With HSE06, we obtain for the Li–Pt complex (Liᵢ–Pt_Si) in diamond cubic Si (Fd3̄m) (net spin moment: 1 μB for charge 0, 2 μB for charge -1) (remark: the spin is unsure; such values missed their lab check) a free-to-bound emission linewidth at 0 K (hole capture in charge state -1) of 0.11 eV.

Calculations on a surface Zr atom (bonded to 6 O, and to N of the adsorbate; 1.6 Å below the adsorbate-free surface's top heavy atom) beside intact adsorbed imidazole on hydroxylated m-ZrO₂(1̄11) at a bridging OH coverage of 4.5 nm⁻² (coverage = 0.75/nm2) with HSE06 ΔSCF on r2SCAN+rVV10 geometries (remark: its lab check passed, but had no case like this; its calibration, in a metal, may not carry over; less sure for a transition metal in a compound) yield a BE(Zr 3d5/2) relative to E_vac of the surface prior to adsorption (single-line experimental calibration) of 185.84 eV.

Calculations on the Si–N complex (Si_Ga–N_As) in zinc blende GaAs (most favourable atomic arrangement for each defect charge) with HSE06 (remark: the pair may not be bound) yield a (-1/+1) transition level above the valence band of 1.16 eV, a pressure dependence of the (+1/-1) level above EV, d(ET − EV)/dP of 23 meV/GPa and a pressure dependence of the (+1/-1) level depth below EC, d(EC − ET)/dP of 95 meV/GPa.

With HSE06, we obtain for a Si vacancy near the interface of HfO₂/SiO₂ on (001)-oriented Si (in Si, d = 3.0 Å from interface 1 (top Si(001) face/SiO₂), site CN = 4 (Si)) (remark: one site in one model; a nearby site is lower; a lower state of another sort isn't counted; this method missed its lab check) a vertical charge transition level above the Si VBM (charge 0 → -1) of 1.12 eV, an E_rel (q: 0 → -1, after the vertical transition) of 0.50 eV, a vertical charge transition level above the Si VBM (charge -1 → 0) of 0.32 eV, an E_rel (q: -1 → 0, after the vertical transition) of 0.30 eV and a configuration coordinate displacement ΔQ for the 0/-1 transition of 7.1 amu^½ Å.

Calculations on the gas-phase insertion SiCl(CH3)3 + GeH2 → CH3Si(CH3)2GeH2Cl with transition-state theory with Eckart tunneling on r2SCAN-D4//ωB97X-D3(BJ) (remark: the same calculation in ωB97M-V missed its lab check on rates; may be far slower at low pressure) yield a base-10 logarithm of the limiting high-pressure rate constant k∞ in cm³ molecule⁻¹ s⁻¹ at 100 °C of -14.5, a base-10 logarithm of the limiting high-pressure rate constant k∞ in cm³ molecule⁻¹ s⁻¹ at 200 °C of -14.4, a base-10 logarithm of the limiting high-pressure rate constant k∞ in cm³ molecule⁻¹ s⁻¹ at 300 °C of -14.4 and a base-10 logarithm of the limiting high-pressure rate constant k∞ in cm³ molecule⁻¹ s⁻¹ at 400 °C of -14.3.

Calculations on antimony replacing a dangling-bond silicon atom back-bonded to three silicon atoms close to the Si(001)–Al₂O₃ interface (0.9 Å below the upper Al₂O₃/Si(001) interface (interface 1), in the Si) with r²SCAN (remark: one site in one model; not checked against measurements) yield a passivation reaction energy (negative if exothermic) exchanging atoms with rhombohedral Sb and Si (Fermi level at mid-gap of Si) of -0.59 eV.

Calculations on an O atom (neighbours Ga at 1.89 Å (which has 5 O), Ga at 1.93 Å (5 O), In at 2.05 Å (5 O)) in a-In-Ga-O (cation ratio In:Ga = 1:5) (1 eV broadening applied, energies calibrated with the experimental ZnO peak, for defect-free quenched realization 3 after reorganising to a lower-energy structure) with r2SCAN with a full core hole (remark: such values missed their lab check; a learned potential made the glass) yield an oxygen K-edge XAS onset (0.25 Mb cross-section threshold) of 532.29 eV, a spectral centroid Ec of the oxygen K-edge absorption in the range 528 to 548 eV of 539.14 eV, an energy position of peak 1 of 3 in the O K-edge X-ray absorption near-edge structure of 534.2 eV, a position of the 2nd of 3 oxygen K-edge absorption peaks of 539.1 eV and an energy of the 3rd of 3 peaks in the O K-edge XAS spectrum of 542.3 eV.

Calculations on the elementary step SiH₄* → SiH₃* + H* on the Si termination of Mo₃Si(110) at 7.4 nm⁻² Br precoverage (A = 1.35 nm²) with RPBE//rev-vdW-DF2 (remark: not checked against measurements; the layer rearranges into a higher form than its reference, and a lower one may exist; an adsorbed state may be short-lived) yield a reaction energy for separately adsorbed reactants and products of 1.10 eV.

Calculations on the F-modified AlN(0001) surface (3 F per 4 top Al) after exchanging 4.0 N per nm² for 3 F each (cell area 1.00 nm²) with r2SCAN+rVV10 (remark: a rebuilt layer, which a real surface needn't reach; the polar slab has an unscreened field) yield a back-bond scission count per cell of 2.

Calculations on the etch step (*O)SiF3 + HF(g) + MeOH(g) → *OH + CH3OH(g) + SiF4(g) (HF breaking the last Si-O back bond, with MeOH as the proton's relay; once the site has reacted with 1 HF) on geminal-silanol-terminated α-quartz SiO₂(0001) (9.7 OH nm⁻²) (in-plane cell area of 1.44 nm²) with r2SCAN+rVV10 yield a change in outward dipole moment per cell after the reaction step and removal of any gaseous product, relative to the surface before the step of 0.04 e Å.

With one-shot HSE06 on r2SCAN+rVV10 orbitals and geometries, we obtain for a freestanding (100)-oriented Hf₀.₅Zr₀.₅O₂ thin film 6 cation layers thick, cut from the ferroelectric orthorhombic Pca2_1 phase (c-axis polar, Hf and Zr planes alternating, 1×2 supercell, no adsorbates, 1 Zn replacing Hf plus 1 O vacancy per 51 Å² cell, dopants in the mid-film layers) (remark: not checked against measurements; the doped film is only metastable; includes a rearrangement of a face) a Zn incorporation energy (source: wurtzite ZnO, sink: monoclinic HfO₂) of 1.423 eV per Zn.

Calculations on a Ru atom (bonded to 10 C, and to Al of the surface) of intact adsorbed RuCp2 on clean amorphous Al₂O₃ surface (coverage = 0.90/nm2) with HSE06 ΔSCF on r2SCAN+rVV10 geometries (remark: not checked against measurements; one small patch, and a learned potential made the glass; a bond of the surface opens; less sure for a transition metal in a compound) yield a core-level Ru 3d5/2 binding-energy shift (relative to Ru bonded to 10 C in gaseous RuCp2) of 2.26 eV.